Calculated properties

Q: What does PET-OMat-S (machine-learned potential) give for ordered CoGe0.2Si0.8(101) [No. 83] (slab thickness = 9.7 Å)?
A: The surface energy is 1.22 J/m².

Task: estimate the PBEsol+DMFT result for RuCuAl3 [No. 107].
Answer: largest lasting moment of a d shell in the paramagnet 0.065 μB, largest instantaneous moment of a d shell 1.367 μB and mass enhancement of the quasiparticles 1.041

Task: estimate the HSE06 result for ordered Sc0.5In0.5N(100) [No. 51] (slab thickness = 11.3 Å).
Answer: calculated band gap 0.69 eV

Task: estimate the vdW-DF-cx result for Rb4RhO4 [C2/m].
Answer: net moment 0.33 μB per atom

Task: estimate the vdW-DF-cx result for MAX-phase Zr2InN.
Answer: calculated band gap 0.00 eV

Q: What does r2SCAN+SOC give for TiMoGe4 [C2/m]?
A: The density of states within about 0.4 eV of the Fermi level is 0.359 states/eV per atom.

Task: estimate the SevenNet-0 (machine-learned potential) result for Ti3NSe [No. 63].
Answer: volume 13.8 Å³ per atom

Task: estimate the N12 result for PdCuSn4 [No. 69].
Answer: density of states within about 0.4 eV of the Fermi level 0.425 states/eV per atom

Task: estimate the r²SCAN result for a Ru-for-Fe substitution in Sr3TiFe2O9 [No. 164] (1 in every 6 substituted).
Answer: density of states within about 0.4 eV of the Fermi level 0.062 states/eV per atom, net spin moment of the cell 24 μB and largest spin moment on one atom 3.766 μB

Task: estimate the PBEsol result for Hf2Pt2InSb [No. 122] (remark: doubtful).
Answer: mean electron mass 0.73 electron masses

Q: What does HSE06 give for Y3GeTe2(100) [No. 71] (slab thickness = 6.3 Å)?
A: The density of states within about 0.2 eV of the Fermi level is 0.513 states/eV per atom.

Task: estimate the PBEsol result for Ta2TiNi3Al18 [C2].
Answer: volume 14.9 Å³ per atom

Q: What does HSE06 give for As substituting for N (site 4 of 8) in YSc6GaN8 [Pmm2] (1 in 16)?
A: The substitution energy is 4.64 eV.

Task: estimate the r²SCAN result for a neutral C vacancy defect (site 3 of 4) in ordered Ta0.875Nb0.125C [No. 10] (32-atom supercell, elemental reference states).
Answer: defect formation energy 0.77 eV

Task: estimate the PBEsol result for ordered CoAl0.75Ga1.25 [No. 215].
Answer: energy of formation -0.24 eV per atom

Q: What does HSE06 give for NiCu8 [No. 139] (remark: doubtful: it includes the strain energy of another functional's geometry)?
A: The energy of formation is 0.03 eV per atom.

Q: What does HSE06 give for O substituting for F in K4H3F [Pm-3m] (1 in 4)?
A: The net spin moment of the cell is 1 μB.

Q: What does HSE06 give for the (100) surface plane of calcium triphosphide (CaP3) [No. 12] (slab thickness = 7.9 Å)?
A: The electron affinity is 3.86 eV.

Task: estimate the HSE06 result for the (0001) surface of La2O3 [R-3c] (10.3 Å film).
Answer: calculated smallest direct gap 2.939 eV
Experiment gives La2O3 (C-form, Ia-3) an optical gap of 5.6 eV (film, onset of strong absorption, UV absorption edge).

Task: estimate the EAM (force field) result for MgPtPdAl(110) [No. 216] (slab thickness = 4.4 Å).
Answer: surface energy 0.85 J/m²

Task: estimate the LDA result for Pd4Cu5 [No. 71] (remark: doubtful: it includes the strain energy of another functional's geometry).
Answer: energy of formation -0.06 eV per atom

Q: What does PBEsol give for a neutral Nb antisite on the Ru site (4-fold site) in Nb3Ru5B2 [No. 127] (40-atom supercell, elemental reference states)?
A: The defect formation energy is 1.81 eV.

Task: estimate the HSE06@PBE result for the (010) surface of AgBi2S3Cl [P21/m] (7.9 Å film).
Answer: calculated band gap 1.89 eV

Q: What does HSEsol give for Ni2AuSn4(11-20) [No. 166] (slab thickness = 10.5 Å)?
A: The work function is 4.63 eV.